Q: What does r²SCAN give for the (1 5 0) surface of thallium iron sulfide (TlFe<sub>2</sub>S<sub>2</sub>) [Cmcm] (S termination above TlFe<sub>2</sub>)?
A: The tensile surface stress averaged over directions is 0.2 N/m.

Task: estimate the r²SCAN result for the (0 0 1) surface of dicobalt silicide [Pnma] (Co termination above Si).
Answer: tensile surface stress averaged over directions 3.0 N/m

Task: estimate the r²SCAN+rVV10 result for the (3 1 0) surface of ScTeSe<sub>4</sub> [C2/m] (a half-occupied layer of Te termination above Se).
Answer: tensile surface stress averaged over directions 0.1 N/m

Task: estimate the r²SCAN result for the (1 0 1) surface of scandium cobalt germanide (ScCoGe) [Pnma] (ScGe termination above Sc).
Answer: tensile surface stress averaged over directions 0.7 N/m

Task: estimate the r²SCAN result for the (0 0 1) surface of C3A [I4/mmm] (O termination above Ca).
Answer: tensile surface stress averaged over directions 2.2 N/m

Q: What does r²SCAN give for the (1 1 0) surface of scandium iron silicide (ScFe<sub>2</sub>Si<sub>2</sub>) [Pbcm] (Si termination above Fe)?
A: The tensile surface stress averaged over directions is -0.9 N/m.

Task: estimate the r²SCAN+rVV10 result for the (110) surface of zinc-blende InAs [F-43m] (ending in InAs over InAs).
Answer: tensile surface stress averaged over directions 0.5 N/m

Q: What does r²SCAN give for the (1 0 0) surface of Sc-Rh-Zn compound ScRhZn<sub>4</sub> [F-43m] (a half-occupied layer of Rh termination above 2 Zn)?
A: The tensile surface stress averaged over directions is 1.7 N/m.

Q: What does r²SCAN give for the (1 1 0) surface of Ga<sub>2</sub>GeSe [I-42d] (Ga termination above GeSe)?
A: The tensile surface stress averaged over directions is 0.6 N/m.

Task: estimate the r²SCAN+rVV10 result for the (2 0 -1) surface of Bi<sub>2</sub>Ba<sub>2</sub>O<sub>2</sub>S<sub>3</sub> [C2/m] (S termination above Bi).
Answer: tensile surface stress averaged over directions -0.1 N/m

Q: What does r²SCAN+rVV10 give for the (20-1) surface of V5Te8 [C2/m] (ending in half a plane of V over Te)?
A: The tensile surface stress averaged over directions is 0.8 N/m.

Q: What does r²SCAN give for the (1 1 2) surface of strontium rhodium fluoride (SrRh<sub>2</sub>F<sub>11</sub>) [I4/mcm] (F termination above 2 F, 2 F and Rh)?
A: The tensile surface stress averaged over directions is 0.8 N/m.

Q: What does r²SCAN give for a (100) slab of NdNi₄Cd [F-43m] (outermost layer a half layer of Nd, subsurface 2 Ni)?
A: The tensile surface stress averaged over directions is 2.4 N/m.

Task: estimate the r²SCAN result for the (1 1 0) surface of CaF2-type Ga<sub>2</sub>Pt (Ga2Pt termination above Ga2Pt).
Answer: tensile surface stress averaged over directions 0.6 N/m

Q: What does r²SCAN+rVV10 give for the (11-20) surface of lanthanum zirconium antimonide (La<sub>3</sub>ZrSb<sub>5</sub>) [P6<sub>3</sub>/mcm] (Sb termination above 2 La)?
A: The tensile surface stress averaged over directions is 0.9 N/m.

Q: What does r²SCAN give for the (11-20) surface of Cs<sub>3</sub>B<sub>12</sub>H<sub>12</sub>Cl [R-3m] (a half-occupied layer of Cs termination above 2 H)?
A: The tensile surface stress averaged over directions is 0.0 N/m.

Q: What does r²SCAN give for the (0 2 1) surface of yttrium platinum sulfide (Y<sub>2</sub>PtS) [Cmcm] (Y termination above Pt)?
A: The tensile surface stress averaged over directions is 1.2 N/m.

Q: What does r²SCAN give for the (1 0 1) surface of V-Cr-Ga compound V<sub>3</sub>Cr<sub>2</sub>Ga [P4/mmm] (0.5 Cr (out of VCr) termination above VCr<sub>0.5</sub> (out of VCr) and VGa)?
A: The tensile surface stress averaged over directions is 1.1 N/m.

Q: What does r²SCAN give for the (10-11) surface of SrAl2H2 [P-3m1] (ending in H over Al)?
A: The tensile surface stress averaged over directions is 0.0 N/m.

Task: estimate the r²SCAN result for the (1 1 1) surface of copper cadmium vanadium oxide (CuCdVO<sub>4</sub>) [Cmcm] (a half-occupied layer of Cd termination above O).
Answer: tensile surface stress averaged over directions -0.7 N/m

Q: What does r²SCAN give for the (1 0 0) surface of Nb-Fe-Al compound NbFe<sub>6</sub>Al<sub>5</sub> [Immm] (NbFe<sub>6</sub>Al<sub>5</sub> termination above NbFe<sub>6</sub>Al<sub>5</sub>)?
A: The tensile surface stress averaged over directions is 1.5 N/m.

Task: estimate the r²SCAN+rVV10 result for the (1 1 0) surface of Ba-Zn-Bi compound Ba<sub>2</sub>ZnBi<sub>2</sub> [Ibam] (Ba termination above Bi).
Answer: tensile surface stress averaged over directions 0.2 N/m

Q: What does r²SCAN give for the (110) surface of BaNiS2 [P4/nmm] (ending in half a plane of S over BaNiS)?
A: The tensile surface stress averaged over directions is 0.3 N/m.

Q: What does r²SCAN give for the (1 1 -1) surface of indium iridium oxide (InIrO<sub>4</sub>) [P2<sub>1</sub>/c] (O termination above O and O)?
A: The tensile surface stress averaged over directions is 1.8 N/m.

Task: estimate the r²SCAN+U result for the (1 0 0) surface of gadolinium molybdenum oxide (GdMoO<sub>4</sub>) [I4<sub>1</sub>/amd] (O termination above GdMoO<sub>2</sub>).
Answer: tensile surface stress averaged over directions 2.1 N/m

Q: What does r²SCAN+U give for the (11-1) surface of InWO4 [P21/c] (ending in O over O and In2W2O4)?
A: The tensile surface stress averaged over directions is 2.2 N/m.

Q: What does r²SCAN+rVV10 give for the (0 0 1) surface of barium hafnium telluride (BaHfTe<sub>3</sub>) [Pnma] (Te termination above Ba)?
A: The tensile surface stress averaged over directions is 0.1 N/m.

Q: What does r²SCAN give for the (0001) surface of TlTi<sub>2</sub>C MAX phase (a half-occupied layer of Tl termination above Ti)?
A: The tensile surface stress averaged over directions is 3.3 N/m.

Q: What does r²SCAN+rVV10 give for the (0 0 1) surface of InSb<sub>3</sub>S<sub>6</sub> [P2<sub>1</sub>/m] (S termination above Sb and S)?
A: The tensile surface stress averaged over directions is -0.1 N/m.

Q: What does r²SCAN+rVV10 give for the (001) surface of Ca3AlSb3 [Pnma] (ending in Ca over CaSb)?
A: The tensile surface stress averaged over directions is -0.5 N/m.

Q: What does r²SCAN give for the (0001) surface of La-Ir compound La<sub>3</sub>Ir<sub>2</sub> [R-3] (a half-occupied layer of La termination above 3 La)?
A: The tensile surface stress averaged over directions is 1.1 N/m.

Task: estimate the r²SCAN result for the (1 0 0) surface of Co-V-Al compound Co<sub>2</sub>VAl [Fm-3m] (a half-occupied layer of Co termination above VAl).
Answer: tensile surface stress averaged over directions 2.7 N/m